We ran PET-OMAD-S (machine-learned potential) on an atomically thin sheet of TaSnTe4 (remark: without LO-TO splitting) and found that its ω_max(Γ) is 183 cm-1.
We ran rev-vdW-DF2 on TiMoSTe3 (#156) (on the lattice of WMoSTe3) and found that its N(E) within ~0.2 eV of EF is 0.555 states/eV per atom.
We ran PBEsol on Zn3In2Si3N8 (#6) (-1% uniaxial strain along [100]) and found that its longest center-to-vertex distance in the N coordination polyhedron is 2.071 angstrom and its mean strain normal to the load axis is 0.259 %.
When a sheet of GaS is calculated with PBEsol, the average in-plane Young's modulus Y2D is 81.65 N/m.
We ran SCAN on rock-salt NaH (-0.5% biaxial strain in the (001) plane) and found that its calculated direct gap Eg,dir is 5.253 eV.
We ran PET-OMat-S (machine-learned potential) on MnFe2 (#69) (-3% biaxial strain in the (001) plane) and found that its strain energy is 23.86 meV/atom and its mean in-plane stress (negative in compression) is -12.07 GPa.
We ran PET-OMat-S (machine-learned potential) on IrCuGa6 (#187) and found that its volume per atom is 16.9 Å³ per atom.
When moschelite (HgI) (#139) (at 3 GPa) is calculated with GW (G₀W₀@PBE), the calculated direct gap Eg,dir is 2.328 eV.
We ran r²SCAN on YAgSe2 (#19) and found that its calculated direct gap Eg,dir is 1.572 eV.
We ran PBEsol on an atomically thin sheet of Ta3NbS8 (+2% biaxial strain in its plane) (remark: without LO-TO splitting) and found that its ω_max(Γ) is 387 cm-1.
We ran PET-OMat-S+D3(BJ) (machine-learned potential) on Ag2CeAs2 (#164) (-1% biaxial strain in the (10-10) plane) (remark: without LO-TO splitting) and found that its ω_max(Γ) is 193 cm-1.
We ran PBEsol on NbP (I41md) (at 2 GPa) and found that its lowest zone-center optical phonon frequency (negative if imaginary) is 187.6 cm-1.
We ran MACE-MPA-0 (machine-learned potential) on zinc-blende HgSe (#216) (-1.2% biaxial strain in the (111) plane) and found that its strain energy is 2.067 meV/atom and its mean in-plane stress (negative in compression) is -0.889 GPa.
When Mg3ZnO4 (#221) is calculated with PBEsol, the length of lattice vector a is 4.228 angstrom, the density is 4.444 g/cc, the mean nearest-neighbour (NN) spacing is 2.114 angstrom, the minimum first-shell distance around Mg is 2.114 angstrom and the longest center-to-vertex distance in the Mg coordination polyhedron is 2.114 angstrom.
We ran MACE-MPA-0 (machine-learned potential) on ZnCdPbO3 (#99) (remark: doubtful: it includes the strain energy of another functional's geometry) and found that its E_f is -1.04 eV/atom.
When FeRuCo3Ni3 (#115) (+1% uniaxial strain along [100]) is calculated with PBE, the unit-cell edge length c is 7.026 angstrom, the density is 9.236 g/cc, the mean nearest-neighbour (NN) spacing is 2.496 angstrom, the minimum first-shell distance around Ru is 2.526 angstrom, the longest center-to-vertex distance in the Ru coordination polyhedron is 2.559 angstrom and the mean strain normal to the load axis is -0.354 %.
When CuO (#131) is calculated with PBEsol, the N(E) within ~0.2 eV of EF is 0.547 states/eV per atom and the avg. Fermi velocity vF is 3.027 10⁵ m/s.
When MgGeSn2N4 (#5) (+4.5% shear strain between [001] and [010]) is calculated with PBE+D3 (remark: doubtful: the cell isn't fully relaxed), the calculated direct gap Eg,dir is 0.963 eV.
When Zr2Rh (#140) is calculated with AM05, the N(E) within ~0.2 eV of EF is 1.377 states/eV per atom.
We ran PBEsol on Zr4In2BO (#164) (at 2 GPa) and found that its volume per atom is 17.9 Å³ per atom.
We ran PBE on NiMo2 (#225) and found that its volume per atom is 15.8 Å³ per atom.
When GeSi2O6 (#5) (-1.2% uniaxial strain along [100]) is calculated with PBE, the longest center-to-vertex distance in the Si coordination polyhedron is 1.637 angstrom and the mean strain normal to the load axis is 0.190 %.
When MgHg3Ti2Se8 (#5) is calculated with PBE, the electron band mass is 0.48 mₑ.
When ZrSnS2Se2 (#5) (+3% uniaxial strain along [010]) is calculated with GW (G₀W₀@PBE), the calculated band gap is 2.09 eV.